| compound | space group | system | theory | remark | E_form [eV/atom] |
|---|---|---|---|---|---|
| Sn3Ge2Si | P3m1 | - | r²SCAN | - | 0.13 |
| CoAg₂Cu₃ | P3m1 | - | MACE-MPA-0 (machine-learned potential) | - | 0.21 |
| Ti4Rh4Sb3As | P-43m | - | LAK | - | -0.87 |
| LaInCaTe₃ | Cmcm | - | HSE06 | - | -1.23 |
| YPtSn | F4̄3m | - | HSE06 | - | -1.18 |
| Sn₃CdS₄ | P4̄3m | - | r2SCAN+rVV10 | - | -0.26 |
| MnAu₂ | C2/m | - | optPBE-vdW | - | -0.03 |
| Cs2IrF6 | Fm-3m | - | SevenNet-0 (machine-learned potential) | - | -2.21 |
| Hf₃Ta₂N₅ | C2/m | - | GGA-PBEsol | - | -1.64 |
| SnSi₃O₈ | C2 | - | r²SCAN | - | -2.64 |
| Zr₂AuIn₃ | R3̄m | - | PET-OMat-S (machine-learned potential) | - | -0.24 |
| RuCoPtPd | Pmmm | - | PET-OMat-S (machine-learned potential) | - | 0.14 |
| InGaTeS | R3m | Cm order with 100% unlike pairs | PET-OMat-S (machine-learned potential) | doubtful: it includes the strain energy of another functional's geometry | -0.41 |
| Pb2Se3 | C2/c | - | HSE06 | doubtful: it includes the strain energy of another functional's geometry | -0.38 |
| Pb₂SSe | I4₁/amd | - | mBEEF | doubtful: it includes the strain energy of another functional's geometry | -0.54 |
| Pd₂PtNiSi₄ | Amm2 | - | PET-OMat-S (machine-learned potential) | - | -0.48 |
| Sc₅Bi₄S | I4/mmm | - | r2SCAN+SOC | doubtful: it includes the strain energy of another functional's geometry | -1.03 |
| SrCa₃Au₄ | P3m1 | - | LAK | doubtful: it includes the strain energy of another functional's geometry | -0.59 |
| Mg₄Zr₄CuPd₇ | Cm | - | SevenNet-0 (machine-learned potential) | - | -0.59 |
| C₈H₇ClO₂Ru | P1̄ | - | optB88-vdW | doubtful: it includes the strain energy of another functional's geometry | -0.25 |
| KGaC₂O₆ | R3̄ | - | GGA-PBEsol | - | -1.72 |
| CoAu₂PdIn | P3m1 | - | r²SCAN | doubtful: it includes the strain energy of another functional's geometry | 0.10 |
| Pb₂Mg₅S₄Se₃ | R3m | - | PET-MAD-S 1.6+D3(BJ) (machine-learned potential) | - | -1.26 |
| Lu2ScAuO6 | P-1 | - | SevenNet-0 (machine-learned potential) | - | -2.80 |
| KTlCdSiS₄ | I222 | - | PET-OMat-S+D3(BJ) (machine-learned potential) | - | -0.88 |
| Sc4AlSiNO8 | P21/c | - | r²SCAN | - | -3.35 |
| HfTi₃Ge₂ | P3̄m1 | - | rev-vdW-DF2 | doubtful: it includes the strain energy of another functional's geometry | -0.52 |
| LaIrPtSi2 | P4/nmm | - | GGA-PBEsol | - | -1.15 |
| Ta₂CrAg | P4/mmm | - | AM05 | doubtful: it includes the strain energy of another functional's geometry | 0.21 |
| Nb3V3Fe2 | Fmmm | Fmmm order with 50% unlike pairs | RPA@r2SCAN | - | 0.02 |
| Pb₄GeTe₅ | R3̄m | - | optB88-vdW | doubtful: it includes the strain energy of another functional's geometry | -0.36 |
| CuGa₂PS₂ | I4̄m2 | - | LDA | - | -0.62 |